r2SCAN+rVV10 gives Pca21-phase Hf0.5Zr0.5O2 doped with 3.12% Y and 3.12% Gd (cation-site basis) and containing 1.56% compensating O vacancies (O-site basis) (at zero stress, single quasirandom Hf15Zr15YGdO63 supercell without domain walls, tensor axes: 1 long axis, 3 along P (P = 0 in fluorite)) (remark: not checked against measurements) an elastic constant C44 of 87 GPa, an elastic constant C55 of 83 GPa and an elastic constant C66 of 118 GPa. r2SCAN+rVV10 predicts that polar orthorhombic (Pca21) HfO2 with Te on 12.5% of the cation sites (at zero stress, single quasirandom Hf28Te4O64 supercell without domain walls, tensor axes: 1 long axis, 3 along P (P = 0 in fluorite)) (remark: not checked against measurements) has an elastic constant C44 of 97 GPa, an elastic constant C55 of 97 GPa and an elastic constant C66 of 121 GPa. DFT (LDA) gives polar orthorhombic (Pca21) Hf0.5Zr0.5O2 with Si on 6.25% of the cation sites ((111) film at -1% biaxial strain, one quasi-random Hf15Zr15Si2O64 cell, single domain, axis 1 the long one and 3 along the polarization as counted from fluorite) (remark: not checked against measurements) an elastic constant C44 of 81 GPa, an elastic constant C55 of 65 GPa and an elastic constant C66 of 111 GPa. DFT-PBEsol predicts that polar orthorhombic (Pca21) Hf0.5Zr0.5O2 with Ce on 6.25% of the cation sites (single-domain (001) epitaxial film at +3% in-plane biaxial strain, single Hf15Zr15Ce2O64 SQS, 1 ∥ long axis, 3 ∥ polarization defined relative to the fluorite phase) (remark: not checked against measurements) has an elastic constant C44 of 75 GPa, an elastic constant C55 of 44 GPa and an elastic constant C66 of 80 GPa.